Simulation summary

bare Ir(111), surface Ir atom (bonded to 9 Ir, and to Si of the adsorbate; 0.1 Å above the adsorbate-free surface's top heavy atom; one of 3 alike) beside reacted SiCl2 (split into ClSi (on Ir) and Cl (on Ir)), coverage 0.98 per nm² by r²SCAN on r²SCAN+rVV10 geometries (remark: other products may be lower) => Bader effective charge of iridium in the ground state -0.43 e, net Bader charge of the core-ionized iridium atom, core-hole charge included -0.54 e, peak-to-peak variation of the initial-state iridium 4f7/2 shift among like atoms 0.08 eV